Calculated properties

dissociation of adsorbed N<sub>2</sub>O into adsorbed NO and N on Cl-precovered Ir(111) (7.8 Cl atoms per nm²), cell cross-section 1.03 nm^2; harmonic transition-state theory on optB88-vdW//rev-vdW-DF2 (remark: the same calculation in rev-vdW-DF2 missed its lab check on clean surfaces' barriers; the search may have missed a lower arrangement of the layer; an earlier saddle may be higher); log10 of the forward rate constant in s⁻¹ at 200 °C: 0.5; log10 of the forward rate constant in s⁻¹ at 300 °C: 2.2; log10 of the forward rate constant in s⁻¹ at 400 °C: 3.4; log10 of the reactive sticking probability at 300 °C, assuming no blocking by the layer: -10.2
surface reaction CH<sub>3</sub>N* → CH<sub>3</sub>* + N* over θ-CuAl<sub>2</sub>(101) (Al/Cu termination); harmonic transition-state theory on r2SCAN+rVV10//rev-vdW-DF2 (remark: the same calculation in rev-vdW-DF2 missed its lab check on barriers; the surface itself rearranges; a lower minimum than the products' lies just after the saddle); lg(k<sub>rev</sub>/s⁻¹) at 300 °C, site-normalised, unit coverages: -10.0
rhodium monosilicide (RhSi) (Pnma), Ag<sub>i</sub> diffusion, lattice constants ordered as b < a < c; DFT-r2SCAN (remark: not checked against measurements); activation energy for migration in the [010] direction: 0.89 eV; barrier to migration parallel to the (100) plane: 1.48 eV; activation energy for migration in three dimensions: 1.64 eV; dissolution energy of Ag at the rate-limiting saddle point (reference: bulk silver): 4.98 eV; E<sub>int</sub> − E<sub>min</sub>, with E<sub>int</sub> for the true interstitial and E<sub>min</sub> for the lowest-energy form, on a host site: 0.89 eV; interstitial migration energy E<sub>m</sub> along a path that never takes a substitutional site: 2.01 eV
wurtzite GaN (P63mc), Ca on Ga's site next to Sn on Ga's site, charge +1, spin 1/2, about C1 symmetry, nucleus: Ga with 4 N at 1.92 to 1.95 Å, 1.95 Å from the atom with the most spin; r2SCAN on HSE06 geometries (remark: the isotropic part lacks core polarization; in a test radical the isotropic part was over 25% off the all-electron value); A<sub>iso</sub>(⁶⁹Ga): -90.4 MHz; axial hyperfine coupling constant b of ⁶⁹Ga (with A∥ = a + 2b): 2.05 MHz
amorphous indium gallium zinc oxide with an atomic ratio of In:Ga:Zn = 2:1:1, O atom (neighbours Ga at 1.89 Å (which has 4 O), Zn at 2.02 Å (4 O), In at 2.27 Å (6 O), In at 2.35 Å (6 O)), non-defective cell, melt-quench realization 6, spectrum broadened by 1 eV, photon energies calibrated using the experimental ZnO peak; r2SCAN with half a core hole (remark: not checked against measurements; a learned potential made the glass); absolute height of the 1st of 2 peaks in the oxygen K-edge absorption spectrum: 0.93 Mb; σ<sub>peak</sub> (O K-edge, 2nd of 2 peaks): 1.17 Mb
monoclinic HfO2 (P21/c), C on O's site next to Y on Hf's site, charge 0, spin 1/2, on the O site with 3 Hf at a mean 2.08 Å, about C1 symmetry, nucleus: Hf with 6 O at 2.07 to 2.27 Å and 1 C at 2.23 Å, 2.23 Å from the atom with the most spin; r2SCAN on HSE06 geometries; net unpaired spin inside the atomic Voronoi polyhedron: 0.010 electrons
splitting of surface-bound SiH<sub>4</sub> into surface-bound SiH<sub>3</sub> and H on the Co/Si-terminated (100) face of CoSi already carrying 3.4 CH<sub>2</sub>CHCH<sub>2</sub> adsorbates per square nanometer, cell cross-section 1.17 nm^2; rev-vdW-DF2 (remark: this method missed its lab check on clean surfaces' barriers; the layer rearranges into a higher form than its reference, and a lower one may exist; it may split as it lands); activation energy (E<sub>a</sub>) relative to the adsorbed reactant state: 0.14 eV
F-passivated 2×1 Si(100) surface with each dimer atom capped by a single F, one impact of a neutral 50 eV Ar atom, normal incidence, aimed 0.1 Å from the highest Si atom, on a line passing 0.59 Å from an F 1.5 Å above the top and 0.10 Å from an Si at the top, slab at 0 K, depths below the host's highest atom, negative above it; r2SCAN molecular dynamics (remark: one trajectory, not a mean); potential energy gain after 245.9 fs: 27.71 eV; potential energy gain after 453.7 fs: 17.94 eV
oxygen vacancy in amorphous gallium–tin oxide (Ga:Sn atomic ratio 1:1), site average; HISS (remark: a learned potential made the glass; not checked against measurements; some of its traps are shallow in r2SCAN, and may ionise in a larger cell; at some sites another trap is over 1 eV lower); (2+/0) thermodynamic transition level below the conduction band edge: 0.24 eV; +2/0 defect level depth below the conduction band edge (positive = below E<sub>C</sub>), after any hop to a lower-energy site in each charge state: 0.16 eV; E<sub>c</sub> − E<sub>t</sub>(+2/0), both charges kept at one site: 0.49 eV
dried amorphous SiO2, with strained, exposed Si and 1.4 free OH per nm², Zr atom (bonded to 4 N, and to O of the surface) of intact adsorbed Zr(NEtMe)4, coverage 0.69 per nm²; r2SCAN+rVV10 (remark: one small patch, and a learned potential made the glass; the surface is metastable, as it has a lower form; at best metastable, as a reacted form is lower); minimum Zr–N bond length: 2.02 Å; longest Zr–N bond length: 2.41 Å; Zr–O bond length to the surface: 2.36 Å; height along the surface normal, measured from the adsorbate-free slab's topmost heavy atom: 1.7 Å
freestanding (001)-oriented monoclinic HfO<sub>2</sub> (P21/c) thin film with a thickness of 6 cation layers, 2×1 cell, bare, 2 Sc_Hf + 1 V_O per 53 Å² cell, dopants in the second cation layer; one-shot HSE06 on r2SCAN+rVV10 orbitals and geometries (remark: not checked against measurements); E<sub>sol</sub>, Sc from bixbyite Sc<sub>2</sub>O<sub>3</sub>, monoclinic HfO<sub>2</sub> given off: 0.654 eV per Sc
Si(GeH<sub>3</sub>)(OH)<sub>2</sub>–GeH<sub>3</sub> + H2O (aqueous Si–Ge cleavage, SiGe cluster model), no further explicit waters, etchant at 1 mol/L, an alternative to the lowest path found, direct path with no adduct; DLPNO-CCSD(T)/CBS//B3LYP-D4 plus ωB97M-V/SMD solvation (remark: this method missed its lab check; ωB97M-V's barriers for Ge and SiGe are far above those from measured etch rates); Gibbs free energy barrier at 25 °C (largest rise from the reactants or any preceding minimum): 135.5 kJ/mol
monoclinic zirconium(IV) oxide (P2<sub>1</sub>/c), interstitial O (O<sub>i</sub>), total magnetic moment 1 μB for q = -1 and 0 μB for q = -2; DFT-HSE06 (remark: one charge is never the lowest (negative U); the host also self-traps holes; such energies were too low in their lab check); vertical emission energy for radiative hole capture at charge state -2: 0.54 eV; E<sub>opt</sub> (vertical), hole photoionization to the valence band from charge -1: 3.95 eV
carborundum (SiC) (P6<sub>3</sub>mc), Mg on Si's site at the Si core of the Frank partial of vacancy type, 4H polytype, b = 1/4[0001], u = ⟨11-20⟩, stacking-fault plane (0001), lowest-energy core model found, linear defect density 1 per 12.3 Å; HSE06 on r2SCAN geometries (remark: the same calculation in r2SCAN missed its lab check in Si; the clean core has a lower form, which was corrected for; the core shifts or is rebuilt, so it depends on the defects' spacing); E<sub>b</sub> to the dislocation (E<sub>b</sub> > 0 attractive), E<sub>F</sub> at midgap, q<sub>core</sub> = 0, q<sub>bulk</sub> = -2: 2.92 eV; E<sub>b</sub> to the dislocation (q = +1, E<sub>b</sub> > 0 attractive): 4.89 eV; E<sub>b</sub> to the dislocation (q = 0, E<sub>b</sub> > 0 attractive): 4.24 eV; E<sub>b</sub> to the dislocation (q = -1, E<sub>b</sub> > 0 attractive): 3.20 eV; E<sub>b</sub> to the dislocation (q = -2, E<sub>b</sub> > 0 attractive): 2.18 eV
H-terminated Ge(111) (one H per top Ge atom) with 2.4 HCl per nm² adsorbed, 1.25 nm^2 surface supercell; r2SCAN+rVV10 (remark: a rebuilt layer, which a real surface needn't reach); pre-modification mean Bader charge, lifted surface Ge bonded to 2 added H: 0.00 e; Bader charge after modification (mean), lifted surface Ge bonded to 2 added H: 1.02 e; bond length d<sub>avg</sub> before modification (unbroken backbonds to Ge neighbors, lifted surface Ge coordinated to 2 added H): 2.438 Å; mean length after the modification step of the back bonds to germanium that remain intact, at a lifted surface germanium atom bonded to 2 of the added hydrogen atoms: 2.418 Å
β-gallium sesquioxide (C2/m), Mg at the Ga position paired with Si at the Ga position (MgGa–SiGa), charge +1, spin 1/2, on the Ga site with 4 O at a mean 1.84 Å and the Ga site with 6 O at a mean 2.00 Å, about C1 symmetry, nucleus: Ga with 4 O at 1.82 to 1.86 Å, 3.27 Å from the atom with the most spin; r2SCAN on HSE06 geometries (remark: the isotropic part lacks core polarization; in a test radical the isotropic part was over 25% off the all-electron value); A<sub>iso</sub>(⁶⁹Ga): -7.46 MHz; axial hyperfine coupling constant b of ⁶⁹Ga (with A∥ = a + 2b): 0.38 MHz
F-doped Σ5 (210)[001] symmetric tilt grain boundary of bcc Mo, 1 solute atom per 0.89 nm²; RPBE (remark: only its sign in r2SCAN was checked against measurements); Rice-Wang change in work of separation per solute atom, solute left in its as-cleaved position (negative if embrittling): -3.38 eV
gaseous Nb(OEt), name: ethoxoniobium; binary-encounter-Bethe (BEB) theory on G0W0 levels//ωB97X-D3(BJ) (remark: not checked against measurements); Maxwell-averaged electron ionisation rate coefficient ⟨σv⟩ at T<sub>e</sub> = 2 eV: 2e-15 m³/s; Maxwell-averaged electron ionisation rate coefficient ⟨σv⟩ at T<sub>e</sub> = 3 eV: 9.3e-15 m³/s; Maxwell-averaged electron ionisation rate coefficient ⟨σv⟩ at T<sub>e</sub> = 5 eV: 3.7e-14 m³/s; Maxwell-averaged electron ionisation rate coefficient ⟨σv⟩ at T<sub>e</sub> = 10 eV: 1.4e-13 m³/s
gaseous B(OiPr), name: isopropoxoboron; G0W0@ωB97X-D3(BJ)//ωB97X-D3(BJ); vertical ionization energy from occupied level 7 (counted from the HOMO, degenerate levels as one): 15.3 eV; vertical ionization energy from occupied level 8 (counted from the HOMO, degenerate levels as one): 16.1 eV; vertical ionization energy from occupied level 9 (counted from the HOMO, degenerate levels as one): 17.1 eV; vertical ionization energy from occupied level 10 (counted from the HOMO, degenerate levels as one): 18.1 eV
rhodium aluminide (RhAl) (Pm-3m), interstitial Ar atom (Ar<sub>i</sub>), Ar(g) → Ar at the minimum-energy site, neighbors: 2 Al, 4 Rh; PBEsol on rescaled r2SCAN geometries (remark: not checked against measurements; the small cell strains the interstitial, raising its energy); solution energy E<sub>sol</sub> excluding zero-point energy: 12.59 eV; impurity solution energy after r2SCAN zero-point correction: 12.65 eV
gas-phase abstraction Ru(cod)(CO)3 + NH2 → Ru(cyclo[CH2CH2CHCHCH2CHCHCH])(CO)3 + NH3, cod: 1,5-cyclooctadiene; transition-state theory with Eckart tunneling on PBE0-D3(BJ)//ωB97X-D3(BJ) (remark: not checked against measurements); log10 rate constant (cm3 molecule-1 s-1, 100 °C, high-P limit): -13.0; log10 rate constant (cm3 molecule-1 s-1, 200 °C, high-P limit): -13.0; log10 rate constant (cm3 molecule-1 s-1, 300 °C, high-P limit): -13.0; log10 rate constant (cm3 molecule-1 s-1, 400 °C, high-P limit): -13.0
amorphous indium gallium zinc oxide with an atomic ratio of In:Ga:Zn = 2:3:1, O atom (bonded to 1 In, 1 Ga and 1 Zn; 2.01 Å from the defect) at an O vacancy (charge +2; the missing O was bonded to 3 In; nearest metals In at 2.2 Å, In at 2.4 Å, In at 2.7 Å, Ga at 2.8 Å and Zn at 3.3 Å); DFT-r2SCAN (remark: not checked against measurements; a learned potential made the glass; without the cell's charged background, about 0.2 eV higher per unit of positive charge; with the core hole its sign may differ); initial-state O 1s core-level binding energy shift relative to the O average in the defect-free film: -0.48 eV; initial-state O 1s core-level shift (CLS) from the same atom's binding energy in the pristine structure: 0.18 eV
bare Nb(110), ordered monolayer of the thiol C6H6S (R-SH → RS* + ½ H2, R = phenyl); r2SCAN+rVV10 on rev-vdW-DF2 geometries (remark: not checked against measurements; a small difference, which magnifies errors); ΔE<sub>rxn</sub> per additional molecule for a coverage change from 4.34 to 5.21 nm⁻² (exothermic if negative): -1.9 eV
a-In<sub>2</sub>O<sub>3</sub>, O atom (bonded to 3 In at 2.06 to 2.16 Å), defect-free, melt-quenched sample 5; r2SCAN with semicore states (remark: such values missed their lab check; a learned potential made the glass); ¹⁷O quadrupolar coupling constant C_Q: 4.71 MHz
amorphous indium gallium zinc oxide with an atomic ratio of In:Ga:Zn = 1:3:6, In atom (bonded to 5 O; 2.55 Å from the defect) at interstitial H (charge -1; as a hydroxyl; nearest metals Zn at 2.4 Å, In at 2.6 Å, Ga at 2.6 Å, Ga at 2.6 Å and Zn at 2.7 Å); DFT-r2SCAN (remark: not checked against measurements; a learned potential made the glass; metals trap two of the electrons, and in HSE06 such forms are almost never as stable as charge +1; without the cell's charged background, about 0.2 eV higher per unit of positive charge; with the core hole its sign may differ); initial-state In 1s core-level binding energy shift relative to the In average in the defect-free film: 0.12 eV; initial-state In 1s core-level shift (CLS) from the same atom's binding energy in the pristine structure: 0.10 eV
amorphous indium gallium zinc oxide with an atomic ratio of In:Ga:Zn = 1:4:1, Ga atom (bonded to 4 O; 3.48 Å from the defect) at interstitial H (charge +1; as a hydroxyl; nearest metals Ga at 2.4 Å, Zn at 2.5 Å, Ga at 3.1 Å, Ga at 3.2 Å and Ga at 3.3 Å); HSE06 on r2SCAN geometries (remark: such values missed their lab check; a learned potential made the glass; includes a lasting rearrangement of the glass); nuclear quadrupole coupling constant C_Q of ⁷¹Ga: 23.2 MHz
the reaction [CH3][N]1[SiH]2[N]([CH3])[C]12[CH3]* → cyclo[C(CH3)N(CH3)SiHN(CH3)]* on Co(0001); rev-vdW-DF2 (remark: this method missed its lab check; it probably has a faster way to split; an earlier saddle may be higher; further bonds break past the saddle); activation energy (E<sub>a</sub>) relative to the adsorbed reactant state: 0.56 eV; transition-state energy referenced to the vapour-phase reactant: -2.86 eV
Al-site Zr near the a-ZrO<sub>2</sub>/a-Al<sub>2</sub>O<sub>3</sub> interface, d = 0.8 Å from interface 1 into a-Al<sub>2</sub>O<sub>3</sub>, local coordination 5 × O; HISS (remark: one site in one model; shallow levels aren't counted; includes a wider rearrangement of the stack); stable charge state at the a-ZrO<sub>2</sub> VBM: 1 e; q(E<sub>F</sub> = E<sub>CBM</sub>), a-ZrO<sub>2</sub>: -1 e
bare Cu(100), Cl atom (bonded to B, and to 2 Cu of the surface) of intact adsorbed BCl3, coverage 0.99 per nm²; PBEsol ΔSCF on r2SCAN+rVV10 geometries (remark: its lab check passed, but had no case like this); BE(Cl 2p3/2) relative to the Fermi edge with single-line experimental calibration: 199.51 eV
Ga<sub>3</sub>AlP<sub>4</sub> (P-43m), Ru at the Ga position (RuGa), ordered alloy; DFT-HSE06 (remark: less sure for a partly filled d or f shell); (+/0) thermodynamic transition level above the valence band edge: 0.85 eV; (+/0) thermodynamic transition level below the conduction band edge: 1.44 eV; (0/-) thermodynamic transition level above the valence band edge: 1.47 eV; (0/-) thermodynamic transition level below the conduction band edge: 0.82 eV
amorphous indium gallium zinc oxide with an atomic ratio of In:Ga:Zn = 2:1:2, Ga atom (bonded to 4 O; 3.84 Å from the defect) at two interstitial H from a split H2 (charge 0; as one H on metal and a hydroxyl; the metals nearest to either H are In at 1.9 Å, Zn at 2.4 Å, Zn at 2.4 Å, Zn at 2.5 Å and Zn at 2.5 Å); HSE06 on r2SCAN geometries (remark: such values missed their lab check; a learned potential made the glass); nuclear quadrupole coupling constant C_Q of ⁷¹Ga: -16.8 MHz
a single Mo adatom at a B step (with a triangular microfacet) of Mg(0001); RPBE (remark: the same calculation in r2SCAN+rVV10 missed its lab check on metal adatoms; the adatom is metastable, as it's lower once it enters or rearranges the surface; functionals disagree on its spin); ΔE<sub>ads</sub> at the bottom of the step, from the free atom (negative for exothermic adsorption): -2.286 eV